Calculated properties

PBEsol run on Au₅Cu₃Sn₈ intermetallic (P3m1), neutral N interstitial, 48-site supercell finished: density of states within about 0.4 eV of the Fermi level = 0.355 states/eV per atom